Calculated properties

Formula	Case	Theory	Remark	Result
baddeleyite (zirconia)	lead-on-zirconium substitution (PbZr), lowest-energy configuration for each charge state	DFT (r2SCAN)	not checked against measurements	relaxation volume of the defect with charge 0 4.1 Å3; dE_f/dε for biaxial strain in the (001) plane, tension positive, q = 0 -57 meV/%; strain coefficient of the formation energy for uniaxial stress along [100], tension positive, charge state q = 0 -14 meV/%
low-density non-crystalline InGaZnO4 (mass density 5.53 g/cm³)	O atom (bonded to 2 In, 1 Ga and 1 Zn at 1.84 to 2.32 Å), defect-free quenched configuration #2	r2SCAN with semicore states	such values missed their lab check; a learned potential made the glass	¹⁷O quadrupole coupling C_Q (eQV_zz/h) 3.96 MHz
the second intermediate in the aqueous cleavage of the Si-N bond of Si(NH2)3-NHSiH3 (a cluster model of silicon nitride) by H2SO4	3 further explicit waters, etchant at 1 mol/L, its parts already together, associative path; at this point: adduct	ωB97M-V/SMD//B3LYP-D4	-	Wiberg bond order (WBO) of the silicon–nitrogen bond to the leaving group 0.78; q_IAO(central Si) 1.75 e; leaving N atom charge (IAO) -1.18 e; new-bond Si–O Wiberg index 0.76
amorphous SiO2 with 4.1 OH per nm²	RuO4 adsorbed on a full inhibitor layer of trimethoxy(propyl)silane (bound by Si(nPr)(OMe)3 + H* → SiC5H13O2* + CH4O; 2.8 per nm²), 1.45 nm² cell, gas at 10 Pa	transition-state theory on optB88-vdW//r2SCAN+rVV10	not checked against measurements; one patch of a glass that a learned potential made; the slab has a lower form; with estimated vibrations	log10(equilibrium coverage) of the molecularly adsorbed species at 250 °C, as a fraction of sites and with reactions neglected -8.0
bare Ag(111) surface	ordered monolayer of the thiol C10H5F17S (R-SH → RS* + ½ H2, R = 1H,1H,2H,2H-perfluorodecyl), Γ = 2.32 molecules nm⁻², 1/cell	rev-vdW-DF2	this kind of calculation missed its lab check; without the metal adatoms that real thiolates bind; such tilts were far too large	θ_tilt of the chains (vs surface normal) 55 deg
gas-phase dissociation AlMe3(C2H4) → AlMe2(C2H4) + CH3	-	CCSD(T)//ωB97X-D3(BJ)	not checked against measurements	bond dissociation energy (BDE) at 0 K 2.74 eV
amorphous HfO2	one He atom	r2SCAN+rVV10	not checked against measurements; a learned potential made the glass	solution energy E_sol at the lowest-energy site (gas-phase reference, negative = bound, median over 5 simulation cells) 0.21 eV; median solution energy over 5 cells with zero-point correction (most favourable site in each, relative to the free gas, negative if bound) 0.26 eV
a-Al2O3	reaction Al-O + HF → Al-F + H-O of one molecule with one Al-O bond, for one 1.88 Å Al–O bond chosen for its low-energy transition state, attacked Al coordinated by 5 O, leaving O by 3 Al, Al–O–Al angles 94° and 131° to that bond	PBE0-D3(BJ) on r2SCAN+rVV10 geometries	the same calculation in r2SCAN+rVV10 missed its lab check on reaction energies; a learned potential made the glass; other bonds change too; the search is unsure in glasses with a metal	E(product) − E(empty glass) − E(free molecule) -0.88 eV
the gas-phase ion-pair formation e⁻ + AlMe(OMe) → Al(OMe)⁺ + CH3⁻ + e⁻	-	PBE0-D3(BJ)//ωB97X-D3(BJ)	not checked against measurements	0 K thermochemical threshold energy 10.22 eV
missing O atom near the interface of noncrystalline Al2O3 with the β-Ga2O3(-201) surface	1.4 Å into the amorphous Al2O3 from interface 1, total charge +1, reaction: H in the O vacancy → the vacancy + H on a nearby anion	r2SCAN + transition-state theory with a kT/h prefactor	one path at one site in one model; the products have a lower arrangement; not checked against measurements	decadic logarithm of the ZPVE-corrected rate constant of the reverse reaction in s⁻¹ at 125 °C 4.9; decadic logarithm of the ZPVE-corrected rate constant of the reverse reaction in s⁻¹ at 400 °C 8.4
amorphous phase of In-Ga-Zn-O with 3:2:1 cation stoichiometry	O atom (bonded to 4 In; 2.70 Å from the defect) at interstitial H (charge -1; as H on metal; nearest metals In at 1.9 Å, In at 1.9 Å, Zn at 2.7 Å, In at 3.2 Å and In at 3.3 Å)	LAK on r2SCAN geometries	such values missed their lab check; a learned potential made the glass; usually not the lowest form at this charge	¹⁷O quadrupole coupling C_Q (eQV_zz/h) -3.10 MHz
substitutional fluorine impurity (F_O) in amorphous In-Ga-Zn-O of composition In:Ga:Zn = 2:1:2	-	HISS	a learned potential made the glass; not checked against measurements; some sites trap no further electrons; some of its traps are shallow in r2SCAN, and may ionise in a larger cell	site-to-site standard deviation of the +1/-1 thermodynamic transition level 0.35 eV